{"formula": "Ca₅As₂O₂", "sg": "Ima2", "xc": "DFT-r2SCAN", "average volume per atom [Å³ per atom]": 22.1}